First-principles data

With DFT (r2SCAN), we obtain for the WTi2O6(10-10) surface (space group P-31m) (17.2 Å thick film) an average nearest-neighbor distance ⟨dNN⟩ of 1.939 Å, an extent of the slab's atomic coordinates along the surface normal of 15.68 Å and a closest atom–atom distance of 1.874 Å. With DFT (PBEsol), we obtain for a (001)-cut slab of Ti2Co7 (about 12 Å thick, with iridium in place of the outermost cobalt) a DOS within ~0.2 eV of EF of 1.366 states/eV per atom, a spin polarisation near the Fermi level of -20.11 % and a maximum local spin moment of 1.315 μB. Calculations on zinc blende InAs (space group F-43m) with HSEsol yield a calculated largest Eg near the Fermi energy of 0.426 eV and a calculated energy of the lowest unoccupied state relative to the highest occupied state of 0.426 eV. Experimentally, it has a band gap of 0.35 eV (zincblende, 298 K, direct). Calculations on an Au dopant on a Pb site in RbPbAs (space group P63mc) (1/8 substitution) with DFT (PBEsol) (remark: doubtful: the moment doesn't fit the electron count, so bands are partly filled on this k-mesh) yield a cell spin magnetic moment of 0.553 μB and a maximum local spin moment of 0.076 μB. With hybrid DFT (HSE06), we obtain for the Pb3Sn2Se4Te(11-20) surface (space group R3m) (4.3 Å thick film) a surface energy σ of 0.14 J m⁻². Calculations on the K2CdSbH(010) surface (space group P21/m) (9.6 Å thick film) with hybrid DFT (HSE06) yield an IP of 3.67 eV. Calculations on the (10-10) surface of IrRhPd (space group P-3m1) (9.4 Å film) with DFT (PBEsol) yield a surface energy σ of 2.62 J m⁻². With HISS, we obtain for the YAgS2(001) surface (space group P-421m) (12.2 Å thick film) (remark: doubtful: it includes the strain energy of another functional's geometry) a surface energy σ of 0.64 J m⁻². With BEEF-vdW, we obtain for Ag substituting for Ru in MgLaRu2Ge2 (space group P4mm) (1 in 8) (remark: doubtful: it includes the strain energy of another functional's geometry) a substitution energy of 1.55 eV. Calculations on an ultrathin sheet of ordered In0.25Ga0.75Se (space group Cm) (1-layer slab) with DFT-LDA (remark: doubtful) yield an IP of 5.94 eV. With SevenNet-l3i5 (machine-learned potential), we obtain for a neutral Ag-on-Al antisite (next to 3 Ag and 9 Al) in Ag3Al5 (space group P2/m) (32-atom cell, Ag-rich) an E_form of -0.19 eV. With hybrid DFT (HSE06), we obtain for the CoFe(110) surface (space group Pm-3m) (9.9 Å thick film) a DOS within ~0.2 eV of EF of 0.184 states/eV per atom, a spin polarisation near the Fermi level of 17.89 % and a maximum local spin moment of 3.371 μB. With DFT (r2SCAN), we obtain for neutral antisite As on the Zr sublattice (14-fold site) in Zr6RhAs2 (space group P31m) (pure-element reservoirs, 27-atom supercell) an E_form of 0.20 eV. With PET-OMat-S (machine-learned potential), we obtain for a neutral Ir interstitial in IrIn2 (space group Fm-3m) (24-atom cell, Ir-rich) an E_form of 0.22 eV. Calculations on Sn substituting for Ga (site 5 of 6) in InGa6As6Sb (space group Cm) (1 in 18) with hybrid DFT (HSE06) (remark: doubtful: it includes the strain energy of another functional's geometry) yield a substitution energy of 1.49 eV. Calculations on an ultrathin sheet of HfTaS2Se2 (space group Cm) (1-layer slab) with HSEsol yield a DOS within ~0.2 eV of EF of 0.311 states/eV per atom. Calculations on the (001) surface of Sc4FeTe (space group C2/c) (5.1 Å film) with optPBE-vdW (remark: doubtful: it includes the strain energy of another functional's geometry) yield a surface energy σ of 1.14 J m⁻². Calculations on the ordered Hg0.25Zn0.75S(11-20) surface (space group P3m1) (7.7 Å thick film) with DFT (r2SCAN) yield a surface energy σ of 0.37 J m⁻². Calculations on Na3Sr3Sb2Bi (space group P-62m) with hybrid DFT (HSE06) yield a calculated band gap Eg of 1.19 eV. With DFT (PBEsol), we obtain for Mo3CoNi2Si3 (space group Imm2) a DOS within ~0.2 eV of EF of 0.856 states/eV per atom. Calculations on a Sr dopant on a Cs site (19-fold site) in hexagonal Cs2NaGaF6 (1/8 substitution) with B3LYP (remark: doubtful: differences from other cells or methods may come from unequal k-meshes, smearings or other settings) yield a maximum local spin moment of 0.464 μB. Calculations on a Sr dopant on an Yb site in MgYbGa4 (space group P-6m2) (1/6 substitution) with r2SCAN-L (remark: doubtful: it includes the strain energy of another functional's geometry) yield a substitution energy of 0.85 eV. Calculations on Cl substituting for Se in Zn3Se2Te (space group I-4m2) (1 in 10) with hybrid DFT (HSE06) yield a calculated largest Eg near the Fermi energy of 1.895 eV and a calculated energy of the lowest unoccupied state relative to the highest occupied state of 0.000 eV. With HISS, we obtain for the perovskite InCrO3(001) surface (10.3 Å thick film) (remark: not the ground state) an EA of 3.59 eV.